Calculated properties

Q: What does DFT-r2SCAN give for monoclinic LaHfF<sub>7</sub> [#4]?
A: The maximum longitudinal piezoelectric coefficient e<sub>33</sub>* is 0.26 C m⁻², the piezoelectric coefficient d<sub>33</sub> maximized over crystal orientation is 8.4 pC/N, the absolute hydrostatic piezoelectric constant d<sub>h</sub> is 5.3 pC/N, the largest longitudinal piezoelectric voltage constant is 115 mV m/N, the max. thickness-mode k² is 1.7 % and the maximum squared thickness-shear coupling factor is 1.0 %.

Q: What does r²SCAN+rVV10 and r²SCAN give for trigonal C<sub>7</sub>H<sub>3</sub>N<sub>2</sub>NaO<sub>6</sub> [#152]?
A: The maximum longitudinal piezoelectric coefficient e<sub>33</sub>* is 0.02 C m⁻², the piezoelectric coefficient d<sub>33</sub> maximized over crystal orientation is 1.1 pC/N, the absolute hydrostatic piezoelectric constant d<sub>h</sub> is 0.0 pC/N, the largest longitudinal piezoelectric voltage constant is 31.6 mV m/N, the max. thickness-mode k² is 0.0 % and the maximum squared thickness-shear coupling factor is 0.3 %.

Q: What does r²SCAN+rVV10 and r²SCAN give for orthorhombic Ag<sub>2</sub>GeSe<sub>2</sub>S [#36]?
A: The maximum longitudinal piezoelectric coefficient e<sub>33</sub>* is 0.24 C m⁻², the piezoelectric coefficient d<sub>33</sub> maximized over crystal orientation is 5.9 pC/N, the max. shear d coefficient is 14.2 pC/N, the absolute hydrostatic piezoelectric constant d<sub>h</sub> is 3.1 pC/N, the largest longitudinal piezoelectric voltage constant is 54.6 mV m/N and the max. thickness-mode k² is 0.8 %.

Task: estimate the DFT-r2SCAN result for tetragonal AgCd<sub>2</sub>GaS<sub>4</sub> [#121].
Answer: maximum longitudinal piezoelectric coefficient e<sub>33</sub>* 0.34 C m⁻², piezoelectric coefficient d<sub>33</sub> maximized over crystal orientation 6.3 pC/N, max. shear d coefficient 12.8 pC/N, absolute hydrostatic piezoelectric constant d<sub>h</sub> 0.0 pC/N, largest longitudinal piezoelectric voltage constant 74.9 mV m/N and max. thickness-mode k² 1.4 %

Task: estimate the r²SCAN+rVV10 and r²SCAN result for Cu2Ga2Te3S [C2].
Answer: maximum longitudinal piezoelectric coefficient e<sub>33</sub>* 0.17 C m⁻², piezoelectric coefficient d<sub>33</sub> maximized over crystal orientation 1.7 pC/N, max. shear d coefficient 2.6 pC/N, absolute hydrostatic piezoelectric constant d<sub>h</sub> 1.1 pC/N, largest longitudinal piezoelectric voltage constant 15.1 mV m/N and max. thickness-mode k² 0.2 %

Task: estimate the DFT-r2SCAN result for tetragonal BeCN<sub>2</sub> [#119].
Answer: maximum longitudinal piezoelectric coefficient e<sub>33</sub>* 0.13 C m⁻², piezoelectric coefficient d<sub>33</sub> maximized over crystal orientation 1.5 pC/N, max. shear d coefficient 6.0 pC/N, absolute hydrostatic piezoelectric constant d<sub>h</sub> 0.0 pC/N, largest longitudinal piezoelectric voltage constant 27.4 mV m/N and max. thickness-mode k² 0.2 %

Task: estimate the DFT-r2SCAN result for MgZnO2 [Pna21].
Answer: maximum longitudinal piezoelectric coefficient e<sub>33</sub>* 1.45 C m⁻², piezoelectric coefficient d<sub>33</sub> maximized over crystal orientation 15.6 pC/N, max. shear d coefficient 19.5 pC/N, absolute hydrostatic piezoelectric constant d<sub>h</sub> 1.6 pC/N, largest longitudinal piezoelectric voltage constant 157 mV m/N and max. thickness-mode k² 14.3 %

Q: What does DFT-r2SCAN give for Ca8N4Se [F-43m]?
A: The maximum longitudinal piezoelectric coefficient e<sub>33</sub>* is 0.67 C m⁻², the piezoelectric coefficient d<sub>33</sub> maximized over crystal orientation is 14.3 pC/N, the max. shear d coefficient is 24.8 pC/N, the absolute hydrostatic piezoelectric constant d<sub>h</sub> is 0.0 pC/N, the largest longitudinal piezoelectric voltage constant is 94.6 mV m/N and the max. thickness-mode k² is 3.7 %.

Q: What does r²SCAN+rVV10 and r²SCAN give for triclinic LiC<sub>5</sub>H<sub>3</sub>O<sub>2</sub>N<sub>4</sub>·2H<sub>2</sub>O [#1]?
A: The maximum longitudinal piezoelectric coefficient e<sub>33</sub>* is 0.33 C m⁻², the max. thickness-mode k² is 4.9 % and the maximum e<sub>31</sub>,f is 0.43 C m⁻².

Task: estimate the DFT-r2SCAN result for monoclinic Zn<sub>2</sub>MoO<sub>4</sub>(TeO<sub>3</sub>) [#4].
Answer: maximum longitudinal piezoelectric coefficient e<sub>33</sub>* 0.38 C m⁻², piezoelectric coefficient d<sub>33</sub> maximized over crystal orientation 6.8 pC/N, max. shear d coefficient 14.0 pC/N, absolute hydrostatic piezoelectric constant d<sub>h</sub> 2.3 pC/N, largest longitudinal piezoelectric voltage constant 74.9 mV m/N and max. thickness-mode k² 1.3 %

Task: estimate the DFT-r2SCAN result for orthorhombic Cu<sub>2</sub>ZnGeSe<sub>2</sub>S<sub>2</sub> [#31].
Answer: maximum longitudinal piezoelectric coefficient e<sub>33</sub>* 0.06 C m⁻², piezoelectric coefficient d<sub>33</sub> maximized over crystal orientation 0.5 pC/N, max. shear d coefficient 1.1 pC/N, absolute hydrostatic piezoelectric constant d<sub>h</sub> 1.0 pC/N, largest longitudinal piezoelectric voltage constant 4.8 mV m/N and max. thickness-mode k² 0.0 %

Q: What does r²SCAN+rVV10 and r²SCAN give for orthorhombic SnS [#36]?
A: The maximum longitudinal piezoelectric coefficient e<sub>33</sub>* is 1.94 C m⁻², the piezoelectric coefficient d<sub>33</sub> maximized over crystal orientation is 88.2 pC/N, the max. shear d coefficient is 92.3 pC/N, the absolute hydrostatic piezoelectric constant d<sub>h</sub> is 39.8 pC/N, the largest longitudinal piezoelectric voltage constant is 185 mV m/N and the max. thickness-mode k² is 25.7 %.

Task: estimate the DFT-r2SCAN result for sulvanite Cu<sub>3</sub>VS<sub>4</sub>.
Answer: maximum longitudinal piezoelectric coefficient e<sub>33</sub>* 0.11 C m⁻², piezoelectric coefficient d<sub>33</sub> maximized over crystal orientation 2.6 pC/N, max. shear d coefficient 4.6 pC/N, absolute hydrostatic piezoelectric constant d<sub>h</sub> 0.0 pC/N, largest longitudinal piezoelectric voltage constant 41.0 mV m/N and max. thickness-mode k² 0.3 %

Task: estimate the r²SCAN+rVV10 and r²SCAN result for triclinic BaAg<sub>2</sub>SiSe<sub>3</sub>S [#1].
Answer: maximum longitudinal piezoelectric coefficient e<sub>33</sub>* 0.22 C m⁻², piezoelectric coefficient d<sub>33</sub> maximized over crystal orientation 5.3 pC/N, max. shear d coefficient 12.1 pC/N, absolute hydrostatic piezoelectric constant d<sub>h</sub> 2.3 pC/N, largest longitudinal piezoelectric voltage constant 49.9 mV m/N and max. thickness-mode k² 0.6 %

Q: What does DFT-r2SCAN give for cubic Cu<sub>6</sub>SnWS<sub>8</sub> [#216]?
A: The maximum longitudinal piezoelectric coefficient e<sub>33</sub>* is 0.04 C m⁻², the piezoelectric coefficient d<sub>33</sub> maximized over crystal orientation is 0.7 pC/N, the max. shear d coefficient is 1.1 pC/N, the absolute hydrostatic piezoelectric constant d<sub>h</sub> is 0.0 pC/N, the largest longitudinal piezoelectric voltage constant is 8.9 mV m/N and the max. thickness-mode k² is 0.0 %.

Q: What does DFT-r2SCAN give for BaCa2Y6O12 [P-6]?
A: The maximum longitudinal piezoelectric coefficient e<sub>33</sub>* is 0.23 C m⁻², the piezoelectric coefficient d<sub>33</sub> maximized over crystal orientation is 1.7 pC/N, the max. shear d coefficient is 3.5 pC/N, the absolute hydrostatic piezoelectric constant d<sub>h</sub> is 0.0 pC/N, the largest longitudinal piezoelectric voltage constant is 9.1 mV m/N and the max. thickness-mode k² is 0.1 %.

Q: What does DFT-r2SCAN give for monoclinic Zn(IO<sub>3</sub>)<sub>2</sub> [#4]?
A: The maximum longitudinal piezoelectric coefficient e<sub>33</sub>* is 1.32 C m⁻², the piezoelectric coefficient d<sub>33</sub> maximized over crystal orientation is 43.7 pC/N, the max. shear d coefficient is 40.8 pC/N, the absolute hydrostatic piezoelectric constant d<sub>h</sub> is 37.4 pC/N, the largest longitudinal piezoelectric voltage constant is 436 mV m/N and the max. thickness-mode k² is 40.0 %.

Q: What does DFT-r2SCAN give for rhombohedral Ba<sub>3</sub>Ho<sub>4</sub>O<sub>9</sub> [#155]?
A: The maximum longitudinal piezoelectric coefficient e<sub>33</sub>* is 0.05 C m⁻², the piezoelectric coefficient d<sub>33</sub> maximized over crystal orientation is 0.3 pC/N, the max. shear d coefficient is 4.3 pC/N, the absolute hydrostatic piezoelectric constant d<sub>h</sub> is 0.0 pC/N, the largest longitudinal piezoelectric voltage constant is 1.6 mV m/N and the max. thickness-mode k² is 0.0 %.

Task: estimate the r²SCAN and HSE06 result for tetragonal BaLaCuO<sub>2</sub>(BO<sub>3</sub>) [#100].
Answer: maximum longitudinal piezoelectric coefficient e<sub>33</sub>* 1.33 C m⁻², piezoelectric coefficient d<sub>33</sub> maximized over crystal orientation 8.9 pC/N, max. shear d coefficient 7.2 pC/N, absolute hydrostatic piezoelectric constant d<sub>h</sub> 6.6 pC/N, largest longitudinal piezoelectric voltage constant 51.6 mV m/N and max. thickness-mode k² 6.2 %

Q: What does r²SCAN+U and HSE06 give for hexagonal Ba<sub>3</sub>Fe<sub>2</sub>TeO<sub>9</sub> [#186]?
A: The maximum longitudinal piezoelectric coefficient e<sub>33</sub>* is 0.61 C m⁻², the piezoelectric coefficient d<sub>33</sub> maximized over crystal orientation is 4.6 pC/N, the max. shear d coefficient is 10.3 pC/N, the absolute hydrostatic piezoelectric constant d<sub>h</sub> is 3.1 pC/N, the largest longitudinal piezoelectric voltage constant is 23.1 mV m/N and the max. thickness-mode k² is 1.0 %.

Task: estimate the DFT-r2SCAN result for monoclinic RbVO<sub>2</sub>(SO<sub>4</sub>)·3H<sub>2</sub>O [#4].
Answer: maximum longitudinal piezoelectric coefficient e<sub>33</sub>* 0.27 C m⁻², piezoelectric coefficient d<sub>33</sub> maximized over crystal orientation 6.4 pC/N, max. shear d coefficient 11.8 pC/N, absolute hydrostatic piezoelectric constant d<sub>h</sub> 5.8 pC/N, largest longitudinal piezoelectric voltage constant 122 mV m/N and max. thickness-mode k² 2.8 %

Task: estimate the DFT-r2SCAN result for CdZnSi2As4 [I-4].
Answer: maximum longitudinal piezoelectric coefficient e<sub>33</sub>* 0.04 C m⁻², piezoelectric coefficient d<sub>33</sub> maximized over crystal orientation 0.4 pC/N, max. shear d coefficient 2.9 pC/N, absolute hydrostatic piezoelectric constant d<sub>h</sub> 0.0 pC/N, largest longitudinal piezoelectric voltage constant 3.1 mV m/N and max. thickness-mode k² 0.0 %

Q: What does r²SCAN+rVV10 and r²SCAN give for hexagonal ordered W<sub>0.5</sub>Mo<sub>0.5</sub>TeSe [#187]?
A: The maximum longitudinal piezoelectric coefficient e<sub>33</sub>* is 0.15 C m⁻², the piezoelectric coefficient d<sub>33</sub> maximized over crystal orientation is 1.2 pC/N, the max. shear d coefficient is 2.4 pC/N, the absolute hydrostatic piezoelectric constant d<sub>h</sub> is 0.0 pC/N, the largest longitudinal piezoelectric voltage constant is 7.3 mV m/N and the max. thickness-mode k² is 0.1 %.

Q: What does DFT-r2SCAN give for hexagonal Na<sub>6</sub>ZnS<sub>4</sub> [#186]?
A: The maximum longitudinal piezoelectric coefficient e<sub>33</sub>* is 0.44 C m⁻², the piezoelectric coefficient d<sub>33</sub> maximized over crystal orientation is 11.7 pC/N, the max. shear d coefficient is 13.8 pC/N, the absolute hydrostatic piezoelectric constant d<sub>h</sub> is 2.6 pC/N, the largest longitudinal piezoelectric voltage constant is 148 mV m/N and the max. thickness-mode k² is 4.7 %.